## Mo1 Pt3 [Pmmm]
HSE06 hybrid DFT results
mean atomic volume: 15.0 A^3/atom

## Ta3NbW2C3 [P3m1], P3m1 order with 25% unlike pairs
HSEsol results
DOS within ~0.4 eV of E_F: 0.283 states/eV per atom